DFT results

HfO2 (Pca21), F on O's site next to La on Hf's site, charge -1, spin 1/2, on the O site with 3 Hf at a mean 2.10 Å, about C1 symmetry, nucleus: Hf with 7 O at 2.03 to 2.26 Å, 5.74 Å from the atom with the most spin by HSE06 (remark: this charge is never the stable one; the electron may be partly the host's own) -> N↑ − N↓ in the atom's Voronoi cell 0.004 electrons, Nd↑ − Nd↓ in the atom's PAW sphere 0.003 electrons